{"formula": "bilayer of GaSe-type GaInSe2 (Se-Ga-In-Se from the bottom) on GaSe-type GaInSe2 (Se-In-Ga-Se from the bottom) in AbbA CbbC stacking", "case": "registry given bottom first, anions in caps", "xc": "r²SCAN+rVV10", "remark": "not checked against measurements", "E_rel vs. AbbA BaaB stacking [meV per unit cell]": -1.75, "d_int (distance between the layers' facing atomic planes) [Å]": 3.192, "rigid-layer LBM frequency [cm-1]": 22.2}
{"formula": "bare WC(0001), ending in W", "case": "ordered monolayer of the carboxylic acid C19H38O2 (R-COOH → RCOO* + ½ H2, R = octadecyl)", "xc": "r²SCAN+rVV10 on rev-vdW-DF2 geometries", "remark": "this kind of calculation missed its lab check; at one density or more, a carboxylate has bent over, and binds through its carbon too", "surface density that minimises the energy per adsorbed molecule (3.9, 4.55 and 5.47 compared) [molecules/nm²]": 5.47}
{"formula": "(Gd, F) co-doped rutile TiO2 with 1 Gd replacing Ti and 1 F replacing O in 8 formula units", "case": "most stable ordering identified (P1), optimized at zero stress, undistorted rutile axes labeled so that a ≤ b", "xc": "DFT-LDA", "remark": "the same calculation in r2SCAN+rVV10 missed its lab check; the cell is polar, so this may be a frozen ferroelectric's response; undoped rutile TiO2 comes out much too soft", "frequency of the soft mode polarized along c [cm-1]": 131, "proportion of the ionic dielectric response along b arising from the soft phonon": 0.18, "relative contribution of the soft mode to the lattice dielectric constant along c": 0.12}
{"formula": "BN", "sg": "F-43m", "case": "N primary knock-on atom (PKA), E_PKA = 29.7 eV, one run, T = 0 K, 184 atoms, CN = 4 (B), initial velocity ≈3° off [110] and 33° off the PKA→bonded neighbor vector, impact parameter b = 0.1 Å to N 2.5 Å ahead", "xc": "r²SCAN", "remark": "not checked against measurements", "excess potential energy ΔE_pot over the pristine lattice at the trajectory's highest-energy snapshot [eV]": 24.25}
{"formula": "amorphous Ga-Zn oxide (Ga:Zn = 5:1)", "case": "O atom (bonded to 2 Ga and 1 Zn; 3.36 Å from the defect) at interstitial H (charge -1; as a hydroxyl; nearest metals Ga at 2.4 Å, Ga at 2.6 Å, Ga at 2.7 Å, Zn at 3.0 Å and Ga at 3.2 Å)", "xc": "LAK on r²SCAN geometries", "remark": "such values missed their lab check; a learned potential made the glass; metals trap two of the electrons; the sign means little, as η is near 1", "oxygen-17 quadrupolar coupling C_Q [MHz]": -3.90}
{"formula": "non-crystalline In-Ga oxide of metal composition In:Ga = 1:5", "case": "Ga atom (bonded to 5 O; 3.48 Å from the defect) at interstitial H (charge -1; as H on metal; nearest metals Ga at 1.6 Å, In at 2.1 Å, Ga at 3.0 Å, Ga at 3.0 Å and Ga at 3.3 Å)", "xc": "HSE06 on r²SCAN geometries", "remark": "such values missed their lab check; a learned potential made the glass; usually not the lowest form at this charge", "NQCC C_Q for Ga-71 [MHz]": -15.8}
{"formula": "3-atom Re cluster on bare C54 TiSi2, (001) face", "xc": "r²SCAN+rVV10", "remark": "the thin slab distorts; the surface is metastable, as it has a lower form; this method missed its lab check; reactions weren't searched for, so a lower one may exist", "ΔE (surface-bond-breaking vs lowest-energy intact configuration) [eV]": -3.26}
{"formula": "α-quartz SiO2(10-10) with 7.6 vicinal silanols per nm², after adsorbing 3.1 HF per nm²", "case": "reaction HF(g) → HF(surface, split or whole), 1.31 nm² cell", "xc": "(RPA+rSE)@PBEsol//r²SCAN+rVV10", "remark": "not checked against measurements", "coverage-averaged reaction energy, 0 → this coverage [eV]": -0.82}
{"formula": "hydroxylated hexagonal La2O3(0001), with 10.0 OH per nm²", "case": "band of the O-H stretch of weakly hydrogen-bonded OH bonded to Hf and two La (one mode per cell) at the reacting site after the step O-H* + O-HfCl3* → (O)2HfCl2* + HCl (earlier: HfCl4 binds at O-H and loses Cl as HCl), 1.2 nm² cell", "xc": "GGA-PBEsol", "remark": "such values missed their lab check in r2SCAN+rVV10; one of several forms of this termination; the product may have lower forms", "harm. freq. [cm-1]": 3319}
{"formula": "non-crystalline Ga-Zn oxide of metal composition Ga:Zn = 1:1", "case": "O atom (bonded to 1 Ga and 3 Zn; 2.77 Å from the defect) at interstitial H (charge +1; as a hydroxyl; nearest metals Zn at 2.3 Å, Ga at 2.3 Å, Zn at 2.4 Å, Ga at 2.6 Å and Ga at 2.6 Å)", "xc": "r²SCAN", "remark": "not checked against measurements; a learned potential made the glass; without the cell's charged background, about 0.2 eV higher per unit of positive charge; with the core hole its sign may differ", "initial-state O 1s core-level shift (CLS) from the mean O binding energy in the defect-free film [eV]": 0.34, "initial-state ΔBE(O 1s) vs. the same atom without the defect [eV]": 0.13}
{"formula": "Ge(100)-(2×1), with one SH and one H on each dimer, and every SH on the same side of the row", "case": "etch step (*Ge)2(*GeH)Ge(SH) + H2O(g) + H2O(g) → (*Ge)2(*GeH)Ge(OH) + H2O(g) + H2S(g) (H2O replacing SH, with a second H2O as the proton's relay), at a site where one Ge atom starts bonded to S at 2.26, Ge at 2.45, Ge at 2.46, Ge at 2.50 Å, 1.28 nm² cell", "xc": "ωB97M-V//r²SCAN+rVV10 with a CCSD(T) cluster correction", "remark": "r2SCAN+rVV10 missed its lab check on barriers", "reaction barrier with respect to the adsorbed reactant [eV]": 1.63, "energy of the transition state relative to the isolated reactants [eV]": 0.65, "backward barrier from the adsorbed product state [eV]": 0.30, "effective activation energy Ea,eff (largest uphill climb from any state to a later one, desorption included) [eV]": 1.63}
{"formula": "non-crystalline In–Ga–Zn oxide with [In]:[Ga]:[Zn] = 2:1:3", "case": "Zn atom (bonded to 4 O; 3.82 Å from the defect) at interstitial H (charge -1; as H on metal; nearest metals Zn at 1.7 Å, Zn at 1.7 Å, Zn at 2.6 Å, Zn at 2.7 Å and Zn at 3.0 Å)", "xc": "HSE06 on r²SCAN geometries", "remark": "such values missed their lab check; a learned potential made the glass; usually not the lowest form at this charge; includes a lasting rearrangement of the glass", "⁶⁷Zn quadrupole coupling constant (C_Q) [MHz]": -17.2}
{"formula": "HfSiO4", "sg": "I4_1/amd", "case": "Pt_i", "xc": "HSE", "remark": "a lower state may be missing; spin-orbit coupling matters here, and is left out; less sure for a partly filled d or f shell; a charge may not be stable; the host's gap may be too narrow; this method missed its lab check", "(+4/+3) defect level above the top of the valence band [eV]": 1.34, "(+4/+3) defect level below the bottom of the conduction band [eV]": 5.91, "(+3/+2) defect level above the top of the valence band [eV]": 1.51, "(+3/+2) defect level below the bottom of the conduction band [eV]": 5.74, "(+2/+1) defect level above the top of the valence band [eV]": 3.00, "(+2/+1) defect level below the bottom of the conduction band [eV]": 4.25}
{"formula": "monoclinic ZrO2", "sg": "P2_1/c", "case": "(Nb_Zr–N_O) defect complex, charge -1, spin 1/2, on the O site with 4 Zr at a mean 2.21 Å, about C1 symmetry, nucleus: O with 2 Zr at 2.03 to 2.07 Å and 1 Nb at 2.12 Å, 2.12 Å from the atom with the most spin", "xc": "DD-PBE0 on HSE06 geometries", "a_iso(¹⁷O) [MHz]": 2.27, "anisotropic ¹⁷O hyperfine coupling constant b (A∥ = a + 2b) [MHz]": -2.24, "quadrupolar coupling constant χ of oxygen-17 [MHz]": 1.06, "site spin magnetisation (Voronoi-cell integration) [electrons]": 0.020}
{"formula": "silicon (100)-(2×1) with a single fluorine on each dimer atom", "case": "etch step (*Si)SiF3 → *SiF + SiF2(g) (SiF2 leaving; once the site has reacted with 2 F2), 1.18 nm² slab cell", "xc": "ωB97M-V//r²SCAN+rVV10", "remark": "r2SCAN+rVV10 missed its lab check on barriers", "backward barrier from the adsorbed product state [eV]": 0.30}
{"formula": "RuSi", "sg": "Pm-3m", "case": "Re diffusion by exchange with a vacancy, occupying the Si lattice site, associated with a missing Si atom", "xc": "RPBE on r²SCAN geometries", "remark": "not checked against measurements; may not be converged with the cell's size", "solute–vacancy binding enthalpy at 0 K (positive when the pair is bound) [eV]": 0.30}
{"formula": "SiO2 on InGaZnO4 (both amorphous, model 2)", "case": "O atom (bonded to 1 H at 0.97 Å, 1 Ga at 1.99 Å, 1 Zn at 2.17 Å and 1 In at 2.20 Å; bonded to the added H; 3.2 Å into the amorphous InGaZnO4 from the interface) at Cu on Ga's site with added H (charge 0; spin moment 1 μB; 3.6 Å into the amorphous InGaZnO4 from the interface) in a stack", "xc": "PBEsol ΔSCF on HSE06 geometries", "remark": "atoms' shifts narrowly missed their lab check; one small model of the interface; the mean of any spin-split line; a lower structure may be missing", "O 1s XPS peak shift toward higher binding energy from the average position inside the amorphous InGaZnO4 before the defect is introduced [eV]": 1.60}
{"formula": "HfZrO4", "sg": "Pc", "case": "Si on Hf's site next to W on Hf's site, an ordered alloy, in its lowest form at each charge", "xc": "HSE", "remark": "the supercell may bias an open shell's anisotropy; not checked against measurements", "sensitivity of the defect formation energy to biaxial tensile strain in the (001) plane, charge state +1, electron chemical potential at the VBM [meV/%]": -53, "dE_f/dε (uniaxial stress ∥ [100], tensile ε > 0, q = +1, EF = E_VBM) [meV/%]": -91}
{"formula": "non-crystalline In–Ga–Zn oxide with [In]:[Ga]:[Zn] = 1:3:6", "case": "Zn atom (bonded to 4 O; 3.55 Å from the defect) at an O vacancy (charge 0; the missing O was bonded to 2 Ga and 2 Zn; nearest metals Ga at 1.5 Å, Zn at 1.6 Å, Zn at 2.3 Å, Ga at 2.7 Å and Ga at 3.5 Å)", "xc": "HSE06 on r²SCAN geometries", "remark": "such values missed their lab check; a learned potential made the glass; the sign means little, as η is near 1", "⁶⁷Zn quadrupole coupling constant (C_Q) [MHz]": -16.4}
{"formula": "non-crystalline In–Ga–Zn oxide with [In]:[Ga]:[Zn] = 3:2:1", "case": "O atom (bonded to 2 In and 1 Ga at 1.92 to 2.14 Å), defect-free, melt-quenched sample 4", "xc": "HSE06 on r²SCAN geometries", "remark": "such values missed their lab check; a learned potential made the glass", "oxygen-17 quadrupolar coupling C_Q [MHz]": 4.52}
{"formula": "SiH3SiHSiH3 adsorbed on Si-terminated CoSi2(111) precovered with 5.4 Co per nm²", "case": "slab cell with a surface area of 1.12 nm²", "xc": "RPBE//rev-vdW-DF2", "remark": "the same calculation in rev-vdW-DF2 missed its lab check on clean surfaces; an adsorbed state may be short-lived", "E_f (vs. SiH4(g), H2(g)) [eV]": -2.22}
{"formula": "non-crystalline In–Ga–Zn oxide with [In]:[Ga]:[Zn] = 10:1:1", "case": "In atom (bonded to 5 O; 3.73 Å from the defect) at interstitial H (charge +1; as a hydroxyl; nearest metals In at 2.5 Å, In at 2.6 Å, In at 2.6 Å, In at 2.7 Å and In at 3.2 Å)", "xc": "r²SCAN", "remark": "such values missed their lab check, which had only other elements; a learned potential made the glass", "QCC C_Q for In-115 [MHz]": 238, "EFG asymmetry parameter η": 0.28}
{"formula": "extra O atom at an interstitial site near the SiO2/Si3N4 interface", "case": "distance to interface 2 = 1.4 Å, in a-Si3N4, CN(Si) = 2 at q = +2, CN(Si) = 2 at q = -2", "xc": "HSE", "remark": "one site in one model; the glass itself may hold the carrier; includes a wider rearrangement of the stack; its depth differs with its charge; this method missed its lab check", "+1/0 CTL referenced to the VBM of amorphous Si3N4 [eV]": 0.76, "depth of the (+1/0) defect level below the conduction band edge of amorphous Si3N4 [eV]": 3.69, "+1/0 CTL referenced to the VBM of amorphous SiO2 [eV]": 3.09, "depth of the (+1/0) defect level below the conduction band edge of amorphous SiO2 [eV]": 4.39}
{"formula": "the reaction Al(N(CH3)2)(acac)* → Al(N(CH3)2)* + acac* on Al/Cu-terminated η2-CuAl(001) (axes b < c < a)", "case": "acac: acetylacetonate", "xc": "rev-vdW-DF2", "remark": "this method puts whole depositions too far uphill", "surface reaction energy ΔE, each adsorbate in its own cell [eV]": 0.80}
{"formula": "pre-reactive complex of the abstraction WOF4 + GeH3 → WOF3 + GeH3F in the gas phase", "case": "in the doublet electronic state", "xc": "ωB97X-D3(BJ)", "S − S(separated reactants) at 298 K and 1 bar [J/(mol K)]": -132.0, "r_W–Ge (extra reactant–reactant bond) [Å]": 3.15, "bond order (Mayer) of the additional W···Ge bonding interaction between the reactants": 0.24, "Hirshfeld charge of the first reactant fragment [e]": -0.15, "excess of spin-up over spin-down electrons on the first reactant's atoms": 0.25}
{"formula": "Pca2₁ ZrO2 with 12.5% Ga on cation sites, compensated by vacancies on 3.12% of O sites", "case": "(111) film with εxx = εyy = 0% in the film plane, one quasirandom Zr28Ga4O62 supercell, monodomain, index 1 for the long axis, index 3 for the polarization direction relative to fluorite", "xc": "r²SCAN", "remark": "not checked against measurements; the polar phase is strongly distorted", "C11 [GPa]": 281, "C22 [GPa]": 354, "C33 [GPa]": 362, "C23 [GPa]": 125, "C13 [GPa]": 85, "C12 [GPa]": 119}
{"formula": "clean rutile TiO2 (110) surface", "case": "ordered monolayer of the phosphonic acid C6H6F9O3P (R-PO(OH)2 → RPO3H* + H*, R = 1H,1H,2H,2H-perfluorohexyl, H* on a surface anion), molecules packed at 2.61 per nm², 1 to a cell", "xc": "BEEF-vdW on rev-vdW-DF2 geometries", "remark": "not checked against measurements; sensitive to the slab's thickness", "energy of reaction per attached molecule starting from the unfunctionalised substrate and the gas (negative if downhill) [eV]": -2.31}
{"formula": "sulfur diffusion along the CSL heterointerface of Cu(111) and Al-terminated α-phase Al2O3(0001)", "case": "13:4 lattice match, 13.9° rotation, strains of -4.2% and -4.2% in Al2O3", "xc": "GGA-PBEsol", "remark": "the same calculation in r2SCAN missed its lab check; an idealized interface; metastable, as the host can rebuild around the defect; the cell's two interfaces act on each other across the thin layer", "S interstitial(cy) energy relative to the S ground-state configuration there [eV]": 0.73}
{"formula": "short-circuited Mo(110)/Hf0.5Zr0.5O2(001)/Mo(110) capacitor with a polar Pca2_1 film", "case": "8 cation planes thick, ordered alloy, bcc Mo strained to fit the film, abrupt single-domain model, polarization counted from cubic fluorite, with Ti in place of all the outermost cations at its top interface", "xc": "r²SCAN+rVV10", "remark": "not checked against measurements; such voltages were far off in lab checks, mostly with the wrong sign", "built-in potential at zero displacement field (top minus bottom electron barrier) [V]": 0.04}
{"formula": "AlAs", "case": "V_As, spin state with total moment 0 μB for defect charge +1 and 1 μB for defect charge 0", "xc": "HSE06 + one-dimensional multiphonon theory", "remark": "one charge is never the lowest (negative U); the carrier changes its orbital on the way; from an extrapolated curve; other routes probably dominate; such values missed their lab check badly, and real capture can be far faster", "electron capture cross section by direct multiphonon emission at 300 K for the defect in charge state +1 [cm²]": 1.3e-17, "electron capture cross section by direct multiphonon emission at 150 K for the defect in charge state +1 [cm²]": 2.1e-17, "electron capture cross section by direct multiphonon emission at 450 K for the defect in charge state +1 [cm²]": 9.1e-18, "direct multiphonon rate coefficient for electron capture at T = 300 K into the defect with initial charge q = +1 [cm³/s]": 2.6e-10, "activation energy of the electron capture cross-section near 300 K, charge state +1 [eV]": -0.02}
{"formula": "GaAs", "case": "N_i, charge 0, C2v symmetry, local vibrational mode: the 3rd highest of 3, mostly of atoms other than the defect's N", "xc": "r²SCAN", "remark": "may lie within the host's longitudinal optical band", "harm. freq. [cm-1]": 290, "harmonic vibrational frequency (64-site supercell, single k-point) [cm-1]": 290}
{"formula": "bare monoclinic HfO2(-111)", "case": "surface Hf atom (bonded to 6 O, and to N of the adsorbate; 0.8 Å below the adsorbate-free surface's top heavy atom; one of 2 alike) beside intact adsorbed Zr(NMe2)4, coverage 0.76 per nm²", "xc": "r²SCAN+rVV10", "smallest bonded Hf–O distance [Å]": 2.06, "maximum Hf–O bond length [Å]": 2.35, "Hf–N bond length to the adsorbate [Å]": 2.28}